1. bare TiN(100) surface, reaction [C4H9S]* + AlHMe2 → Me* + [C4H9S]AlHMe (AlHMe2 = hydridodimethylaluminium) at a full inhibitor layer of butanethiol (bound by BuSH → C4H9S* + ½ H2; 5.6 per nm²), less one molecule per cell,, supercell area of 1.78 nm²: optB88-vdW//r2SCAN+rVV10 (remark: not checked against measurements; other bonds change too; the reference layer relaxed to a lower form) reaction energy (from the separated reactants to the separated products) 0.98 eV
2. amorphous Ta2O5 (4.7 OH per nm²) after chemisorption of Mo(PhEt)2 as O-Mo(PhEt)(PhEt·H)* at O-H* sites, with no ligand released, reaction Mo(PhEt)(PhEt·H)* + H2 → MoH(PhEt)* + PhEt·H2, supercell area of 1.27 nm²: r2SCAN+rVV10 (remark: not checked against measurements; one patch of a glass that a learned potential made; the precursor's own reaction is doubtful; the reference surface isn't in its lowest form; the slab has a lower form; the surface rearranged as it relaxed) reaction energy (from the separated reactants to the adsorbed products) 0.13 eV, reaction energy (from the separated reactants to the separated products) 0.31 eV, desorption energy of the gaseous product 0.18 eV
3. amorphous MoO3 with 4.1 OH per nm² (a model of molybdenum's native oxide), reaction O-H* + Ru(EtCp)2 → O-Ru(EtCp)* + EtCpH (Ru(EtCp)2 = bis(ethylcyclopentadienyl)ruthenium) at a full inhibitor layer of acetic acid (bound by AcOH + OH* → C2H3O2* + H2O; 4.1 per nm²), less one molecule per cell,, 1.46 nm² cell: HSE06-D3(BJ)//r2SCAN+rVV10 (remark: not checked against measurements; a structure isn't fully relaxed; one patch of a glass that a learned potential made; the reference layer relaxed to a lower form) reaction energy (from the separated reactants to the adsorbed products) -0.10 eV, reaction energy (from the separated reactants to the separated products) 1.40 eV
4. bare W(110), reaction Mo(C6H6)2 → C12H11Mo* + H* (by C-H scission) at a full inhibitor layer of aniline (bound by aniline → C6H6N* + ½ H2; 2.7 per nm²), less one molecule per cell,, 1.48 nm² cell: optB88-vdW//r2SCAN+rVV10 (remark: not checked against measurements; a spectator ligand has slipped on or left its metal; a structure isn't fully relaxed; other bonds change too) reaction energy (from the separated reactants to the adsorbed products) -2.33 eV
5. Si(100)-(2×1), with one H on each dimer atom, carrying the product of Ru(chd)(CO)3 → Ru(chd)(CO)2* + CO, reaction RuH(chd)(CO)2* + H2 → RuH(chd)(CO)(H2)* + CO, supercell area of 1.18 nm²: rev-vdW-DF2//r2SCAN+rVV10 (remark: not checked against measurements; other bonds change too) reaction energy (from the separated reactants to the adsorbed products) 1.33 eV, reaction energy (from the separated reactants to the separated products) 1.48 eV, desorption energy of the gaseous product 0.14 eV
6. wurtzite-phase ZnO(0001) hydroxylated to a coverage of 5.6 bridge-bonded OH per nm², reaction Hf(NEtMe)4 → Hf(NEtMe)3* + NEtMe* (with further changes of bonds; Hf(NEtMe)4 = tetrakis(ethylmethylamido)hafnium), supercell area of 1.08 nm²: optB88-vdW//r2SCAN+rVV10 (remark: not checked against measurements; other bonds change too; the polar slab has an unscreened field) reaction energy (from the separated reactants to the adsorbed products, with the surface annealed) -3.79 eV
7. amorphous Al2O3 surface with an OH density of 7.2 nm⁻², reaction Si2H6 → SiH2(SiH3)* + H* (with one of the surface's OH pulled off it and onto the Si, so that the unit has no bond to the surface), supercell area of 1.11 nm²: optB88-vdW//r2SCAN+rVV10 (remark: not checked against measurements; a product has no bond to the surface, and might desorb; one patch of a glass that a learned potential made; the slab has a lower form) reaction energy (from the separated reactants to the adsorbed products) -0.34 eV
8. clean Ru(0001), reaction C5H7N2* + H2 → IMe + H* at a full inhibitor layer of 1,3-dimethylimidazol-2-ylidene (bound by IMe → C5H7N2* + ½ H2; 3.8 per nm²), supercell area of 1.57 nm²: optB88-vdW//r2SCAN+rVV10 (remark: r2SCAN+rVV10 missed its lab check on layers' densities and losses) reaction energy (from the separated reactants to the adsorbed products) -0.12 eV, reaction energy (from the separated reactants to the separated products) 1.46 eV, reaction energy (from the separated reactants to the separated products, with the surface annealed) 1.31 eV, desorption energy of the gaseous product 1.58 eV
9. amorphous HfO2 with 6.7 F per nm², reaction MoO2Cl2 → MoO2Cl* + Cl*, 1.19 nm² cell: r2SCAN+rVV10 (remark: not checked against measurements; one patch of a glass that a learned potential made; the slab has a lower form) reaction energy (from the separated reactants to the adsorbed products) -1.66 eV
10. bare Rh(111), reaction HfCl4 → HfCl4* (between the inhibitors) at a full inhibitor layer of (dimethylamino)trimethylsilane (bound by SiMe3(NMe2) → SiC5H14N* + ½ H2; 2.0 per nm²), 0.99 nm² cell: optB88-vdW//r2SCAN+rVV10 (remark: not checked against measurements; its electronic state is in doubt; r2SCAN+rVV10's magnetism here may be an artefact; the inhibitors move aside, over an unknown barrier) reaction energy (from the separated reactants to the adsorbed products) -1.39 eV
11. Si0.5Ge0.5(100) carrying OH on the Si and H on the Ge of each dimer, alternately on either side of the row, reaction O-H* + Ru(tmm)(CO)3 → O-Ru(CO)3(tmm·H)* (Ru(tmm)(CO)3 = tricarbonyl(trimethylenemethane)ruthenium), supercell area of 1.22 nm²: optB88-vdW//r2SCAN+rVV10 (remark: not checked against measurements; one random arrangement of the alloy) reaction energy (from the separated reactants to the adsorbed products) -0.83 eV
12. amorphous SiO2 with 4.1 OH per nm² after the reaction O-H* + CoCp2 → O-Co(C5H5)* + CpH, reaction Co(C5H5)* + H2 → CoH(C5H5)* + H* (with that H on an atom that held the fragment), supercell area of 1.45 nm²: optB88-vdW//r2SCAN+rVV10 (remark: not checked against measurements; one patch of a glass that a learned potential made; the precursor's own reaction is doubtful; the slab has a lower form) reaction energy (from the separated reactants to the adsorbed products) 0.00 eV
13. model Ru native oxide: disordered RuO2 overlayer on Ru(0001), 3.8 OH per nm², reaction RuCpEt(CO)2 → Ru(C5H5)Et(CO)* + CO* (RuCpEt(CO)2 = dicarbonyl(cyclopentadienyl)(ethyl)ruthenium), supercell area of 1.57 nm²: RPBE//r2SCAN+rVV10 (remark: not checked against measurements; its electronic state is in doubt; one patch of a glass that a learned potential made) reaction energy (from the separated reactants to the adsorbed products) 1.65 eV
14. θ-TaN(0001) with every next-layer N site taken by NH, reaction N-H* + MoO2Cl2 → N-MoOCl2(OH)*, supercell area of 0.89 nm²: rev-vdW-DF2//r2SCAN+rVV10 (remark: not checked against measurements; a structure isn't fully relaxed; its electronic state is in doubt) reaction energy (from the separated reactants to the adsorbed products, with the surface annealed) -1.15 eV
15. clean Cu(111), reaction Ru(EtCp)2 → C14H17Ru* + H* (by C-H scission; Ru(EtCp)2 = bis(ethylcyclopentadienyl)ruthenium) at a full inhibitor layer of 1,2,4-triazole (bound by triazole → C2H2N3* + ½ H2; 5.4 per nm²), less one molecule per cell,, supercell area of 1.48 nm²: rev-vdW-DF2//r2SCAN+rVV10 (remark: not checked against measurements; the inhibitors move aside, over an unknown barrier) reaction energy (from the separated reactants to the adsorbed products) 1.20 eV
16. amorphous Si3N4 with surface densities of 4.3 NH2 and 4.3 NH per nm², reaction N-H* + Mn(iPr-amd)2 → N-Mn(iPr-amd)* + HiPr-amd (Mn(iPr-amd)2 = bis(N,N'-diisopropylacetamidinato)manganese), supercell area of 2.33 nm²: optB88-vdW//r2SCAN+rVV10 (remark: not checked against measurements; its edge-sharing tetrahedra may be unusually reactive; one patch of a glass that a learned potential made; the slab has a lower form) reaction energy (from the separated reactants to the adsorbed products) -1.51 eV, reaction energy (from the separated reactants to the separated products) -0.05 eV, reaction energy (from the separated reactants to the separated products, with the surface annealed) -0.15 eV, desorption energy of the gaseous product 1.46 eV
17. bare TiC(100), reaction HfCp(NMe2)3 → Hf(C5H5)(NMe2)2* + NMe2* (HfCp(NMe2)3 = (cyclopentadienyl)tris(dimethylamido)hafnium), 1.21 nm² cell: optB88-vdW//r2SCAN+rVV10 (remark: not checked against measurements) reaction energy (from the separated reactants to the adsorbed products) -1.84 eV
18. wurtzite CoO(0001) with 5.7 bridging OH per nm² (a model of native cobalt oxide), reaction Ru(EtCp)2 → C14H17Ru* + H* (by C-H scission, and then H2O leaves to the gas; Ru(EtCp)2 = bis(ethylcyclopentadienyl)ruthenium) at a full inhibitor layer of 3-hexyne (bound by hexyne + H* → C6H11*; 2.8 per nm²), supercell area of 1.40 nm²: r2SCAN+rVV10 (remark: not checked against measurements) reaction energy (from the separated reactants to the adsorbed products) 1.26 eV, reaction energy (from the separated reactants to the separated products) 2.00 eV
19. bare NiAl(110) surface, reaction MoO2Cl2 → MoOCl2* + O* at a full inhibitor layer of butanethiol (bound by BuSH → C4H9S* + ½ H2; 6.5 per nm²), less one molecule per cell,, supercell area of 0.92 nm²: optB88-vdW//r2SCAN+rVV10 (remark: not checked against measurements; the inhibitors move aside, over an unknown barrier; the reference layer relaxed to a lower form) reaction energy (from the separated reactants to the adsorbed products) -2.45 eV
20. hydroxylated monoclinic ZrO2(-111), with 4.5 bridging OH per nm², reaction [C4H9S]* + MoO2Cl2 → Cl* + [C4H9S]MoO2Cl* at a full inhibitor layer of butanethiol (bound by BuSH + OH* → C4H9S* + H2O; 3.0 per nm²), 1.33 nm² cell: optB88-vdW//r2SCAN+rVV10 (remark: not checked against measurements; in the adsorbed product the ligand only bridges to the surface) reaction energy (from the separated reactants to the adsorbed products) -2.20 eV
21. bare Mo(110), reaction 2 SiC4H11O3* → Si2C4H13O6* + C4H9* at a full inhibitor layer of butyltrihydroxysilane (bound by Si(nBu)(OH)3 → SiC4H11O3* + ½ H2; 5.2 per nm²), 1.54 nm² cell: rev-vdW-DF2//r2SCAN+rVV10 (remark: r2SCAN+rVV10 missed its lab check on layers' densities and losses; the products may lie far above their lowest places) reaction energy (to the adsorbed products) 2.01 eV
22. clean Co(0001), reaction Hf(MeCp)2Me2 → Hf(MeCp)Me2* + MeCp* (Hf(MeCp)2Me2 = dimethylbis(methylcyclopentadienyl)hafnium), supercell area of 1.47 nm²: optB88-vdW//r2SCAN+rVV10 (remark: not checked against measurements) reaction energy (from the separated reactants to the adsorbed products) -2.07 eV
23. hydroxylated rutile SnO2(110) (4.7 terminal and 4.7 bridging OH per nm²), reaction Ru(dmbd)(CO)3 → Ru(dmbd)(CO)2* + CO (Ru(dmbd)(CO)3 = tricarbonyl(2,3-dimethylbutadiene)ruthenium), supercell area of 1.29 nm²: rev-vdW-DF2//r2SCAN+rVV10 (remark: not checked against measurements; sensitive to the slab's thickness) reaction energy (from the separated reactants to the adsorbed products) 0.83 eV, reaction energy (from the separated reactants to the separated products) 0.89 eV, desorption energy of the gaseous product 0.06 eV
24. Cu2O(100) with 5.6 bridging OH per nm² (a model of copper's native oxide), carrying the product of O-H* + Mo(NMe2)4 → O-Mo(NMe2)3* + HNMe2, reaction Mo(NMe2)3* + H2 → MoH(NMe2)2* + HNMe2, 1.43 nm² cell: rev-vdW-DF2//r2SCAN+rVV10 (remark: not checked against measurements) reaction energy (from the separated reactants to the adsorbed products) 0.07 eV
25. La2O3(0001) (hexagonal, hydroxylated, 10.0 OH/nm²), reaction MoO2Cl2 → MoO2Cl* + Cl*, supercell area of 1.20 nm²: rev-vdW-DF2//r2SCAN+rVV10 (remark: not checked against measurements; other bonds change too; the product is barely a minimum; the slab has a lower form; the surface has many forms, and lower ones may exist) reaction energy (from the separated reactants to the adsorbed products) -2.71 eV
26. bare CoSi2(111) with the surface stacking sequence Si/Co/Si, reaction Mo(CO)6 → Mo(CO)5* + CO*, supercell area of 1.10 nm²: RPBE//r2SCAN+rVV10 (remark: not checked against measurements; other bonds change too) reaction energy (from the separated reactants to the adsorbed products, with the surface annealed) 0.55 eV
27. bare Pt(111), reaction Ru(EtCp)(dmpd) → Ru(EtCp)* + dmpd* (Ru(EtCp)(dmpd) = (2,4-dimethylpentadienyl)(ethylcyclopentadienyl)ruthenium), 1.07 nm² cell: optB88-vdW//r2SCAN+rVV10 (remark: not checked against measurements; its electronic state is in doubt) reaction energy (from the separated reactants to the adsorbed products) -2.82 eV
28. clean NiSi(010) (Pnma setting, b the shortest axis), reaction Hf(NMe2)4 → C8H23HfN4* + H* (by C-H scission; Hf(NMe2)4 = tetrakis(dimethylamido)hafnium), supercell area of 1.13 nm²: optB88-vdW//r2SCAN+rVV10 (remark: not checked against measurements; the slab has a lower form) reaction energy (from the separated reactants to the adsorbed products) -1.99 eV